rhombohedral Sb4Se3 [R-3m] / r2SCAN+rVV10 / energy of formation -0.19 eV per atom
LaY2ScSe6 [R3] / r2SCAN+rVV10 / energy of formation -2.10 eV per atom
monoclinic VFrOCl4 [C2] / r2SCAN+U+rVV10 / energy of formation -1.71 eV per atom
SrCuMnSe3 [Cmcm] / r²SCAN / energy of formation -1.11 eV per atom
cubic IrFeMnTa [F-43m] / r²SCAN / energy of formation -0.35 eV per atom
triclinic Zr15N16 [P-1] / r²SCAN / energy of formation -1.91 eV per atom
monoclinic Al6MgO10 [Cm] / r²SCAN / energy of formation -3.22 eV per atom
monoclinic SnCsIF2 [Pm] / r2SCAN+rVV10 / energy of formation -2.12 eV per atom
RbTl2USe4 [P2/m] / r2SCAN+rVV10 / energy of formation -1.02 eV per atom
tetragonal Ga4YCa [I-4m2] / r²SCAN / energy of formation -0.64 eV per atom
triclinic C8H12Br2O [P-1] / r2SCAN+rVV10 / energy of formation -0.19 eV per atom
La4BiSbTe2 [P2/m] / r2SCAN+rVV10 / energy of formation -1.66 eV per atom
triclinic C8H9N3O2S2 [P-1] / r2SCAN+rVV10 / energy of formation -0.15 eV per atom
SrPbHgCl6 [P-31c] / r2SCAN+rVV10 / energy of formation -1.67 eV per atom
monoclinic ErHo5N6 [C2/m] / r²SCAN / energy of formation -2.05 eV per atom
orthorhombic ZnMgY3 [Cmcm] / r²SCAN / energy of formation -0.15 eV per atom
BaAg3Au [I4mm] / r²SCAN / energy of formation -0.29 eV per atom
tetragonal MnWNbTa [P4mm] / r²SCAN / energy of formation 0.00 eV per atom
hexagonal Bi2AlSc6 [P-62m] / r²SCAN / energy of formation -0.55 eV per atom
triclinic CuK6Si2O8 [P-1] / r²SCAN / energy of formation -2.19 eV per atom
tetragonal Ni2EuSiP [I4mm] / r²SCAN / energy of formation -0.86 eV per atom
orthorhombic ZnCaO2 [Pna21] / r²SCAN / energy of formation -2.34 eV per atom
Rb2Eu(CO3)2 [R-3m] / r²SCAN / energy of formation -2.11 eV per atom
rhombohedral V3CrMg2S8 [R-3m] / r²SCAN / energy of formation -1.29 eV per atom
monoclinic Mn3RbO8 [C2/m] / r2SCAN+U / energy of formation -1.45 eV per atom
tetragonal Sn4InAg3Ba2 [P-4m2] / r²SCAN / energy of formation -0.45 eV per atom
orthorhombic MnCu2YSr2O7 [Ima2] / r2SCAN+U / energy of formation -2.38 eV per atom
CsIn5Te8 [C2/m] / r2SCAN+rVV10 / energy of formation -0.54 eV per atom
AuGe2 [C2/c] / r²SCAN / energy of formation 0.11 eV per atom
orthorhombic RhGaCuO4 [Imma] / r2SCAN+U / energy of formation -1.34 eV per atom
tetragonal In5Ni2Ca3 [P4/mbm] / r²SCAN / energy of formation -0.45 eV per atom
orthorhombic Al2In3La3 [Cmcm] / r²SCAN / energy of formation -0.60 eV per atom